Calculated properties

Task: estimate the DFT (PBEsol) result for trigonal ZrSiC2 in P3m1 (remark: doubtful).
Answer: hole effective mass (harmonic mean over directions) 0.348 mₑ